Calculated properties

With PBE, we obtain for cubic rhenium trioxide a mean Fermi velocity ⟨v_F⟩ of 8.752 10⁵ m/s.
With PBEsol, we obtain for Ru2PtNi (P-6m2) a mean Fermi velocity ⟨v_F⟩ of 3.107 10⁵ m/s, a Hill-averaged shear modulus G_H of 107.5 GPa, a modulus of elasticity (Hill average) of 288.2 GPa, an elastic tensor component C11 of 473.0 GPa, an elastic tensor component C12 of 225.2 GPa and an elastic tensor component C13 of 206.9 GPa.
With PBE, we obtain for NiAgIr2 (P4/mmm) (on the lattice of NiAgCu2) (remark: doubtful) a mean Fermi velocity ⟨v_F⟩ of 3.348 10⁵ m/s.
Calculations on L11 NiCu (R-3m) with optB88-vdW yield a mean Fermi velocity ⟨v_F⟩ of 3.447 10⁵ m/s.
With PBE, we obtain for LiPt (P-6m2) a mean Fermi velocity ⟨v_F⟩ of 8.676 10⁵ m/s, a direction-averaged ω_p of 6.778 eV, an intraband plasma energy for polarisation parallel to the basal plane of 7.964 eV, a Drude plasma energy ħω_p along the c axis of 3.313 eV, a ρ_0λ averaged over transport directions of 9.783 10⁻¹⁶ Ω m² and a basal-plane ρλ of 7.259 10⁻¹⁶ Ω m².
Calculations on Ag (Fm-3m) with WC yield a mean Fermi velocity ⟨v_F⟩ of 14.44 10⁵ m/s.
Calculations on B2 ScRu (Pm-3m) with PBE+SOC (remark: doubtful) yield a mean Fermi velocity ⟨v_F⟩ of 4.823 10⁵ m/s.
Calculations on ordered Hf0.5Zr0.5N (P-6m2) with LDA (remark: doubtful) yield a mean Fermi velocity ⟨v_F⟩ of 4.855 10⁵ m/s.